Calculated properties

Task: estimate the r2SCAN result for the Y6CoCu5(001) surface [Immm, No. 71] (7.2 Å thick).
Answer: vacuum work function 3.23 eV

Task: estimate the HISS result for the MoCoGe4(010) surface [Pmc2_1, No. 26] (16.1 Å thick) (remark: doubtful: the cells may differ in a second way, such as a distortion that only some of them made, so their differences needn't come from the stated change).
Answer: vacuum work function 4.40 eV

Task: estimate the HSE06 result for the Zr5Ti4Ir4(101) surface [I4/m, No. 87] (7.9 Å thick).
Answer: vacuum work function 3.67 eV

Q: What does HSE03 give for the BaSc4Al5(101) surface [P4/mmm, No. 123] (13.6 Å thick)?
A: The vacuum work function is 3.19 eV.

Q: What does PBEsol give for the Zr2PdGa(110) surface [P4/mmm, No. 123] (4.3 Å thick)?
A: The vacuum work function is 3.81 eV.

Task: estimate the r2SCAN+SOC result for the ScTi3In3(0001) surface [P6_3/m, No. 176] (11.7 Å thick).
Answer: vacuum work function 4.12 eV

Task: estimate the HISS+SOC result for the BaRh2B2(101) surface [I4/mmm, No. 139] (11.0 Å thick).
Answer: vacuum work function 3.72 eV

Task: estimate the HISS result for the Ti2NbAl5(100) surface [I4/mmm, No. 139] (7.8 Å thick).
Answer: vacuum work function 4.36 eV